DFT results

formula; system; method; Si-O Wiberg bond order (bond to the leaving group); intrinsic atomic orbital charge on the central Si [e]; intrinsic atomic orbital charge on the leaving O [e]
second intermediate in the aqueous cleavage of the Si-O bond of Si(OSi(OH)3)2F-OSi(OH)3 (a cluster model of SiO2) by HF2⁻; "3 further explicit waters, etchant at 1 mol/L, associative path; at this point: adduct"; ωB97M-V/SMD//B3LYP-D4; 0.34; 2.00; -0.86